r2SCAN run on amorphous Ga0.9Be0.1O1.05N0.26 on GaN (remark: a learned potential made the glass) finished: ρ (insulator) = 4.863 g cm⁻³, optical dielectric constant of the insulator = 3.739